crystal, symmetry, case, theory, remark, result, expt.
Mn3Fe4, C2/m, "(100) surface, 8.0 Å film", DFT (r2SCAN), -, computed band gap 0.00 eV, -
Y4ScAg5, P4/mmm, "(101) surface, 10.3 Å film", DFT (LDA), -, electronic DOS in a window of about ±0.2 eV centered on the Fermi energy 0.953 states/eV per atom, -
Ga₂MnS₂Se₂, P1, -, hybrid DFT (HSE06), -, unit-cell parameter a 5.620 Å; unit-cell parameter b 5.650 Å; c 6.556 Å, -
HfRb₂Cl₆, -, "(101̄1) surface slab, parent-cubic {111} orientation, with a thickness of about 12 Å", DFT (r2SCAN), -, CBM depth below vacuum 2.54 eV, -
Cu4In5Sn3, I-42m, -, DFT (r2SCAN), -, formation energy per atom -0.03 eV per atom, -
SnNiPdTi, F4̄3m, -, DFT (r2SCAN), -, formation energy per atom -0.48 eV per atom, -
(112̄0) In₄P₃As surface, R3m, 6.3 Å thick, DFT (PBEsol), -, surface energy 0.69 J m⁻², -
(112̄0) corundum-type Ga₂O₃ surface, -, 5.0 Å thick, HISS, -, CBM depth below vacuum 4.43 eV, Ga2O3 (C2/m): electron affinity = 4 eV (approximate)
HfAg₂Cl₆, P3̄1m, "2D slab, 4L", r2SCAN+D3(BJ), -, energy of cleavage 0.20 J m⁻², -
HfNiAs₂, P4/nmm, -, PET-OMat-S (machine-learned potential), -, lowest Γ-point phonon frequency excluding acoustic modes (imaginary reported as negative) 58.42 cm⁻¹, -
Sn₃Cu₄Au, Pmm2, "neutral Sn on the Au site (Sn_{Au}), 32-atom host supercell", hybrid DFT (HSE06), -, electronic DOS in a window of about ±0.4 eV centered on the Fermi energy 0.290 states/eV per atom, -
V2Ru2Ga, Cmcm, "(110) surface, 11.9 Å film", DFT (LDA), doubtful: it includes the strain energy of another functional's geometry, surface energy 3.27 J m⁻², -
CuPd₃Y₄, Pmm2, "neutral Pd on the Cu site (Pd_{Cu}), 32-atom host supercell", DFT (PBEsol), -, electronic DOS in a window of about ±0.4 eV centered on the Fermi energy 0.665 states/eV per atom, -
BaOsBiO6, P312, "neutral H interstitial, 27-atom cell", AM05, -, electronic DOS in a window of about ±0.4 eV centered on the Fermi energy 0.397 states/eV per atom; degree of spin polarisation around EF 23.83 %; total magnetic moment per cell 2.068 μ_B; highest spin moment of any atom 0.455 μ_B, -
Cu₄AuZr, F4̄3m, "neutral Au vacancy (V_{Au}), 24-atom host supercell", DFT (PBEsol), -, electronic DOS in a window of about ±0.4 eV centered on the Fermi energy 0.482 states/eV per atom, -
(110) AlInSc₂N₄ surface, P4mm, 11.1 Å thick, DFT (PBEsol), -, IP 4.01 eV, -